First-principles data

We ran transition-state theory on rev-vdW-DF2//r²SCAN+rVV10 on MoO2Cl2 adsorbed on a full inhibitor layer of trimethoxy(propyl)silane (bound by Si(nPr)(OMe)3 → SiC5H13O2* + CH2O* + ½ H2; 2.0 per nm²), less one molecule per cell, on bare Mo(110) (1.54 nm² cell) (remark: not checked against measurements; with estimated vibrations) and found that its Arrhenius activation energy of molecular desorption (400 °C) is 4.76 eV, its log10 of the rate constant of molecular desorption in s⁻¹ (250 °C) is -27.8, its log10 of the rate constant of molecular desorption in s⁻¹ (400 °C) is -17.5 and its log10 of the rate constant of molecular desorption in s⁻¹ (550 °C) is -11.0. When a free-standing ZrO2 slab (parent phase: polar orthorhombic Pca21, orientation: (101), cation layers: 8) (P ∥ c, F⁻(ads) on the P+ face and substitutional F_O on the P− face, 2 of each per 37 Å² cell) is calculated with r²SCAN+rVV10 (remark: not checked against measurements; includes the effect of the field from its faces' net charge), the excess energy per surface area (mean of both faces, relative to the crystal and free HF and H2O at 0 K) is 0.738 J/m², the energy relative to the bulk monoclinic (P21/c) phase and free HF and H2O at 0 K is 248.2 meV per cation and the energy change from the bare film (per pair of charges put on the faces, taking up HF and giving off H2O, negative if favorable) is -3.252 eV. When an O vacancy holding one H (charge 0; as H on metal; the missing O was bonded to 2 Ga and 2 Zn; nearest metals Zn at 1.7 Å, Ga at 2.1 Å, Zn at 2.4 Å, Ga at 2.5 Å and Ga at 3.5 Å) in amorphous Ga-Zn oxide (Ga:Zn = 2:1) is calculated with HSE06 on r²SCAN geometries (remark: not checked against measurements; a learned potential made the glass; this form is never the stable one in HSE06), the standard deviation of the whole ESR pattern from In, Ga and H hyperfine splittings is 75.0 mT, the standard deviation of the whole ESR pattern from In, Ga and H hyperfine splittings (without the nucleus that adds most) is 35.1 mT and the participation ratio of the spin (as a share of a cell of about 170 atoms) is 0.042. When an O vacancy near the a-Al2O3/ZnO(11-20) interface (5.5 Å into the ZnO from interface 1, total charge +1, reaction: H in the O vacancy → the vacancy + H on a nearby anion) is calculated with HSE06 (remark: one path at one site in one model; the products have a lower arrangement; not checked against measurements), the reverse barrier is 1.09 eV and the reaction energy (final less initial state) is 0.91 eV. We ran HSE06 ΔSCF on r²SCAN geometries on a H–vacancy defect pair (H_{i}–v_{Zr}) in HfZrO4 (HZO) (Pc, No. 7) (polar orthorhombic phase, Hf and Zr in alternate (001) planes, charge -3, atom: Hf with 7 O at 1.99 to 2.29 Å, 3.4 Å from the defect) (remark: such values missed their lab check, which had only other elements; the frozen core may make Hf's shifts 10 to 20% too large) and found that its core-level Hf 4f binding-energy shift (relative to the perfect crystal) is -0.76 eV. When a Si dangling bond (backed by two N and one O) with As in place of the Si near the interface of SiO2 on Si3N4 (0.7 angstroms inside the Si3N4 (amorphous) from interface 2) is calculated with r2SCAN (remark: one site in one model; the same calculation in HSE06 missed its lab check), the transition level above valence band of amorphous Si3N4 (0/-1) is 1.82 eV. We ran r2SCAN on the Si adatom on the mixed Pd/Si-terminated Pd2Si(10-10) surface (Fe2P structure) (unreconstructed surface, lowest-energy termination) (remark: not checked against measurements; the crystal distorts easily, so it may depend on the cell) and found that its magnitude of the saddle's imaginary frequency (along [001]) is 1.3 THz. We ran r²SCAN+rVV10 on rescaled rev-vdW-DF2 geometries on Al-terminated θ-CuAl2(001) with one Cu atom 3.5 Å below the surface replaced by Ga (remark: the same calculation in rev-vdW-DF2 missed its lab check on pure metals) and found that its substitution energy (Ga taken from gaseous GaH3 minus 3/2 H2, Cu returned to solid Cu) is -0.63 eV.